Simulation summary

Calculations on *CH3NH2 → *CH3NH + *H over Ru(0001) with harmonic transition-state theory on r²SCAN+rVV10//rev-vdW-DF2 (remark: the same calculation in rev-vdW-DF2 missed its lab check on barriers) yield a log10 of the forward rate constant in s⁻¹ (200 °C) of 1.7, a log10 of the forward rate constant in s⁻¹ (300 °C) of 3.7, a log10 of the forward rate constant in s⁻¹ (400 °C) of 5.0, a log10 of the backward rate constant in s⁻¹ (300 °C, per site at unit coverages) of 0.6 and a log10 of the reaction probability per collision from the gas (300 °C) of -0.4.

Calculations on a Co adatom on a pseudomorphic monolayer of Cu on Co(0001) with RPBE (remark: the added element's arrangement is assumed) yield a distance to the nearest Cu atom (at the easiest hop's saddle) of 2.36 Å, a height above the clean surface's outermost atom (at the easiest hop's saddle) of 1.87 Å, a Bader charge (at the easiest hop's saddle) of 0.19 e and a magnitude of its Hirshfeld spin moment (at the easiest hop's saddle) of 2.12 μB.

Calculations on the aqueous cleavage of the Ge-H bond of GeH(SiH3)(OH)-H (a cluster model of SiGe) by OH⁻ (3 further explicit waters, etchant at 1 mol/L, associative path) with ωB97M-V/SMD//B3LYP-D4 (remark: this method missed its lab check; no saddle was found, so a constrained structure stands in for it) yield an electronic energy of the second transition state relative to the separated reactants (Ge-H breaks) of 38.8 kJ/mol.

With r²SCAN+rVV10, we obtain for polar orthorhombic (Pca21) ZrO2 with Ba on 3.12% of the cation sites and compensating vacancies on 1.56% of the O sites ((001) film at -3% biaxial strain, one quasi-random Zr31BaO63 cell) a mean Born effective charge of Ba of 2.90 e, a mean Born effective charge of Zr of 5.36 e and a mean Born effective charge of O of -2.68 e.

Calculations on the gas-phase dissociation SiH3(NHtBu) → SiH2(NHtBu) + H with CCSD(T)//ωB97X-D3(BJ) (remark: not checked against measurements) yield a bond dissociation energy at 0 K of 3.83 eV.

Calculations on Al(CH2CHCH2)(CH3)* dissociation into Al(CH2CHCH2)* and CH3* on the Al/Co-terminated CoAl(110) surface with r²SCAN+rVV10//rev-vdW-DF2 (remark: the same calculation in rev-vdW-DF2 missed its lab check; the slab's lower magnetic state isn't used) yield an activation barrier from the adsorbed reactant of 0.77 eV.

With r²SCAN+rVV10, we obtain for the reaction AsH3(g) → AsH2* + H* (dissociative adsorption; AsH2 goes to the Ge atom and H to the Sn atom) at the two atoms of one dimer (bare Ge and bare Sn) on 2×1 reconstruction of the clean Ge(001) surface (2.56 nm² surface cell) a length of the new As-Ge bond in the product of 2.45 Å and a length of the new H-Sn bond in the product of 1.72 Å.

Calculations on a Si atom (in C3H9Si; bonded to 3 C, and to 3 Mo of the surface) of the adsorbed product of the step SiHMe3 → SiMe3* + H* on bare Mo(110) (coverage 0.89 per nm²) with PBEsol ΔSCF on r²SCAN+rVV10 geometries (remark: its lab check passed, but had no case like this; the product may have lower forms) yield a core-level Si 2p3/2 binding energy (from the Fermi level, calibrated to one measured line) of 99.87 eV.

Calculations on the oxidation of the Si–H bond in the SiGe cluster model Si(GeH3)2(OH)–H by H2O2 in aqueous solution (with 3 extra water molecules treated explicitly, 1 mol L⁻¹ etchant, oxidation via a multistep mechanism) with ωB97M-V/SMD//B3LYP-D4 (remark: this method missed its lab check) yield a gas-phase electronic part of the Gibbs energy barrier at 25 °C of 25.9 kJ/mol, a continuum solvation part of the Gibbs energy barrier at 25 °C of 42.7 kJ/mol, a zero-point part of the Gibbs energy barrier at 25 °C of -3.4 kJ/mol, a thermal enthalpy part of the Gibbs energy barrier at 25 °C of 0.0 kJ/mol and an entropic (-TΔS) part of the Gibbs energy barrier at 25 °C of 52.9 kJ/mol.

Calculations on H on O's site in HfZrO4 (P-1) (an ordered alloy, on the 2i site with 1 Hf + 2 Zr + 1 O neighbours at a mean 2.20 Å) with r2SCAN yield a Bader charge of the H atom (defect charge +1) of -0.63 e and a Bader charge of the H atom (defect charge -1) of -0.73 e.

With PBE0-D3(BJ)//ωB97X-D3(BJ), we obtain for the gas-phase dissociative electron attachment e⁻ + SiFClI → SiClI + F⁻ (remark: not checked against measurements) a thermochemical threshold energy at 0 K of 1.45 eV.

With HSE06 on r²SCAN geometries, we obtain for a Zn atom (bonded to 4 O at 1.92 to 2.01 Å) in low-density amorphous structure of InGaZnO4 at 4.75 grams per cubic centimetre (defect-free, melt-quenched sample 6) (remark: such values missed their lab check; a learned potential made the glass) a quadrupole coupling C_Q of ⁶⁷Zn of 24.8 MHz.

Calculations on H interstitial in amorphous In-Ga-Zn-O (In:Ga:Zn = 5:1:6) (site-averaged) with DD-PBE0 (remark: a learned potential made the glass; not checked against measurements; in r2SCAN it would probably ionise first at some sites) yield a lowest single-hop barrier (charge -1, H moves among the metals) of 0.80 eV.

Calculations on H2O adsorbed on a full inhibitor layer of (dimethylamino)trimethylsilane (bound by SiMe3(NMe2) → SiC5H14N* + ½ H2; 2.0 per nm²) on bare (110) face of tungsten (1.48 nm² supercell) with r²SCAN+rVV10 yield a change in the cell's dipole moment on adsorption (positive if its positive end points outward) of -0.08 e Å, a change in work function on adsorption of 0.10 eV, a zero-point correction to the adsorption energy of 0.07 eV and a harmonic entropy of adsorption (250 °C, 1 bar) of -130 J/(mol K).

With r²SCAN + T-matrix and Boltzmann transport, we obtain for a molybdenum dopant on a tin site in rutile SnO2 (+2 charge state, 1 × 10²⁰ defects per cm³, excluding scattering by free carriers, isotropic average) (remark: this method missed its lab check on dopants that give free carriers; the defect's scattering is probably a little low; the change in the bonds probably reaches beyond the atoms calculated) a lattice thermal conductivity at 300 K (free paths limited by boundaries to 20 nm) of 9.94 W/(m K), a lattice thermal conductivity at 300 K (free paths limited by boundaries to 100 nm) of 17.4 W/(m K) and a lattice thermal conductivity at 300 K (free paths limited by boundaries to 1000 nm) of 26.4 W/(m K).

Calculations on monolayer GaSe-type AlS on a polar monolayer of α-In2Se3 (2×2 on √3×√3 cells, rotated by 30°, the polar layer strained to fit, as the polar layer's dipole switches from away from GaSe-type AlS to toward it) with rev-vdW-DF2 (remark: not checked against measurements) yield a change in energy of 0.58 meV/Å², a change in the electrostatic potential step (vacuum above minus below) of 2.187 V, a change in the conduction band offset (GaSe-type AlS's edge minus the polar layer's) of -1.037 eV and a change in the mean electrostatic potential at GaSe-type AlS's atoms relative to the polar layer's of 1.060 V.